Computed values

Compound; Space group; Case; Theory; Remark; Surface energy [J m-2]
(114) ZnInAsSe surface; #115; -; r2SCAN+rVV10; -; 0.6
HfMoP; P-62m; (10-11) surface; r2SCAN+rVV10; -; 3.0
(102) Ga₂SiS surface; #122; -; DFT (r2SCAN); -; 0.8
(111) Cs₂TeSe₄ surface; #12; -; r2SCAN+rVV10; -; 0.3
(20-21) YCo₃Ni₂ surface; #191; -; DFT (r2SCAN); -; 2.1
(4-3-11) Sr₆BiAl(BO₃)₆ surface; #148; -; DFT (r2SCAN); -; 1.1
(123) Li₂BeI₄ surface; #82; -; r2SCAN+rVV10; -; 0.3
Li6O(AsO4)Br; F-43m; (110) surface; DFT (r2SCAN); -; 0.6
(21-31) ScMoSi surface; #189; -; DFT (r2SCAN); -; 2.1
PbI2Cl2; C2/c; (201) surface; r2SCAN+rVV10; perhaps lowered by a distortion; 0.1
Mn13Fe3; Amm2; (111) surface; DFT (r2SCAN); -; 1.8
(001) FePd₅ surface; #65; -; DFT (r2SCAN); -; 1.8
(111) Zr₂RhAu₃ surface; #99; -; DFT (r2SCAN); -; 1.5
ThNiGe3; P2/m; (110) surface, no spin; DFT (r2SCAN); -; 1.1
(110) Sr₄SbAsO surface; #107; -; r2SCAN+rVV10; -; 0.7
(311) AcPt₄Hg surface; #216; -; DFT (r2SCAN); -; 1.4